At the harmonic transition-state theory on optB88-vdW//rev-vdW-DF2 level, the reaction MoH2Cp2* + H* → MoH2(Cp)* + CpH* on Mo/N-terminated β-Mo2N(001) (remark: the same calculation in rev-vdW-DF2 missed its lab check on barriers; an adsorbate's ring lies on the surface, and has nearly left its metal; the saddle is only one stage's, and another may be higher; DFT didn't follow the whole path) shows a log10 of the forward rate constant in s⁻¹ (200 °C, per site at unit coverages) of -2.8, a log10 of the forward rate constant in s⁻¹ (300 °C, per site at unit coverages) of 0.0 and a log10 of the forward rate constant in s⁻¹ (400 °C, per site at unit coverages) of 2.0.

At the transition-state theory on HSE06-D3(BJ)//r²SCAN+rVV10 level, the reaction Ge-H* + Zr(NMe2)4 → Ge-NMe2* + ZrH(NMe2)3 (ligand's swap with surface hydrogen) on dimerized Ge(100)-(2×1), θ(H) = 1 ML, one H on every dimer atom (1.28 nm² surface cell) (remark: not checked against measurements; the products lie above the transition state) shows a log10 of the rate constant of crossing the barrier in s⁻¹ (from the adsorbed state, 100 °C) of 1.7, a log10 of the rate constant of crossing the barrier in s⁻¹ (from the adsorbed state, 200 °C) of 3.8, a log10 of the rate constant of crossing the barrier in s⁻¹ (from the adsorbed state, 300 °C) of 5.1 and a log10 of the rate constant of crossing the barrier in s⁻¹ (from the adsorbed state, 400 °C) of 6.1.

According to r²SCAN with HSE06 band edges, Pt_In in w-indium nitride (remark: an unsure finite-size correction; a lower state may be missing; this method missed its lab check on levels) has a zero phonon line (hole capture at charge +2) of 0.39 eV, a relaxation energy (hole capture at charge +2) of 0.25 eV and a classical barrier to nonradiative capture (hole capture at charge +2) of 0.02 eV.

According to RPBE-D3(0) on r²SCAN+rVV10 geometries, one B atom on free-standing monolayer h-BN with a four-atom hole (one B and its three neighbours) (transition-state structure for through-plane transport) (remark: bonds of the sheet break open; changing places with one of the sheet's atoms may be far easier) has a net spin moment of 1 μB.